Calculated properties

Task: estimate the DD-r2SCAN result for the complex formed by oxygen-site sulfur and silicon-site magnesium (SO–MgSi) in low quartz (SiO₂) (lowest-energy structure taken separately for each charge) (remark: not checked against measurements).
Answer: relaxation volume (charge state -1, electron reservoir at the VBM) 28.0 Å^3 and relaxation volume (charge state -1, electron reservoir at the CBM) 7.3 Å^3

Task: estimate the HSE06-D3(BJ)//r2SCAN+rVV10 result for the reaction Zr(CF3COO)4* → Zr vacancy + Zr(CF3COO)4(g) at a top Zr atom (originally bonded to 6 F; already out on the surface, 6.4 Å from its lattice site) on fluorinated (1̄11)-oriented slab of monoclinic ZrO₂ with 18.0 × 10¹⁴ fluorine atoms per cm² (restructured surface, 1.33 nm² supercell) (remark: not checked against measurements; crowded by its periodic images; includes a rearrangement of the surface; the surface has many rebuilt forms, and lower ones may exist; the surface is metastable, as it has a lower form).
Answer: E_des of the etch product 4.70 eV

Task: estimate the HSE06 result for tungsten substituting for gallium near the interface of amorphous Al₂O₃ on amorphous InGa₃Zn₂O₈ (at a depth of 0.6 Å in amorphous InGa₃Zn₂O₈ from interface 1, 4-fold coordinated by O) (remark: one site in one model; one charge is only metastable; the glass itself may hold the carrier; includes a wider rearrangement of the stack; a lower state of another sort isn't counted; not converged with the cell's size).
Answer: trap energy ET − EV for the +3/+1 transition, with respect to the a-Al₂O₃ valence band 3.10 eV and separation between the amorphous Al₂O₃ conduction-band edge and the +3/+1 trap level, EC − Et 2.34 eV

Task: estimate the RPBE//r2SCAN+rVV10 result for initially bare Rh(111), after adsorbing 4.0 F per nm² (0.75 nm² cell) (remark: r2SCAN+rVV10 missed its lab check on level shifts; r2SCAN+rVV10's magnetism here may be an artefact).
Answer: work function 5.58 eV and change in surface work function compared with the surface before modification 0.59 eV

Task: estimate the r2SCAN result for the complex formed by interstitial oxygen and aluminum-site lanthanum (Oᵢ–La_Al) in α-Al₂O₃ (R3̄c, #167) (charge -2, atom: Al with 6 O at 1.77 to 2.31 Å, 3.9 Å from the defect).
Answer: net Bader charge on Al in the ground state 2.50 e and Al Bader charge variation ΔQ with respect to the perfect lattice -0.01 e

Task: estimate the LAK on r2SCAN geometries result for a Ga atom (bonded to 4 O at 1.79 to 1.96 Å) in amorphous ternary oxide containing gallium and zinc in a mole ratio of 1 to 1 (sample 3, generated by quenching, no defect introduced) (remark: such values missed their lab check; a learned potential made the glass).
Answer: ⁷¹Ga C_Q 23.0 MHz

Q: What does PBEsol give for layered hexagonal (held flat) AlN with Mg on 16.7% of the cation sites and Zr on 16.7% of the cation sites (clamped to the wurtzite phase's (0001) plane at +1% biaxial strain, one quasi-random Al32Mg8Zr8N48 cell) (remark: not checked against measurements)?
A: The energy relative to the wz film is 159.7 meV per formula unit.

Task: estimate the r2SCAN on HSE06 geometries result for the complex formed by hydrogen in an interstitial position and gallium-site titanium (Hᵢ–Ti_Ga) in β-Ga₂O₃ (C2/m, #12) (charge +1, spin 1/2, on the Ga site with 6 O at a mean 2.00 Å, about C1 symmetry, nucleus: O with 2 Ga at 1.83 to 1.93 Å and 1 Ti at 1.99 Å, 1.99 Å from the atom with the most spin) (remark: in a test radical the isotropic part was over 25% off the all-electron value).
Answer: ¹⁷O A_iso 1.57 MHz and anisotropic ¹⁷O hyperfine coupling constant b (A∥ = a + 2b) -2.39 MHz

Task: estimate the RPBE on r2SCAN+rVV10 geometries result for a short-circuited metal-insulator-metal stack (metal: Pt(111), insulator: wurtzite Al₀.₆₇Sc₀.₃₃N(0001)) (8 cation planes, ordered alloy with zigzag chains of the minority cation, fcc Pt strained to the film, abrupt single-domain model, first metal plane of the top electrode replaced by Ru, polarization pointing away from the top interface) (remark: not checked against measurements; an electrode reconstructed).
Answer: out-of-plane E-field in the film (negative if depolarizing) 3.3 MV/cm

Task: estimate the r2SCAN result for Co substituting for Ru at the Σ5 (210)[001] symmetric tilt grain boundary in RuAl with the CsCl structure (segregation site: most open Ru, boundary area per solute atom = 1.19 nm²) (remark: not checked against measurements).
Answer: segregation energy relative to a substitutional site in bulk RuAl (negative = favorable segregation) -0.27 eV

Q: What does RPBE//rev-vdW-DF2 give for the reaction C2H6* → 2 CH3* on Al/Cu-terminated η2-CuAl(001) (axes b < c < a)?
A: The transition-state level on the energy profile, with the gas-phase reactant as zero is 2.39 eV.

Q: What does HSE06 ΔSCF give for a Ga atom (bonded to 1 H at 1.54 Å and 3 N at 1.96 to 2.01 Å; bonded to the added H; 0.6 Å into the GaN from the interface at the Ga face (0001) of GaN) at an O vacancy with added H (charge -1; 0.9 Å into the amorphous SiO2 from the interface at the Ga face (0001) of GaN) in a stack of SiO2 on the polar faces of GaN (remark: atoms' shifts narrowly missed their lab check; one small model of the interface; atoms move off their sites)?
A: The Ga 2p binding energy shift referenced to the average in the interior of defect-free GaN is -0.92 eV.